| crystal | symmetry | system | method | shortest S-Mo distance [Å] | shortest S-N distance [Å] | distance of S from the nearest ideal N site (a vacated one) [Å] |
|---|---|---|---|---|---|---|
| Mo1 N1 | #62 | sulfur trapped by the nitrogen vacancy, S adjacent to 6 Mo and 6 N | r2SCAN | 2.31 | 2.85 | 0.06 |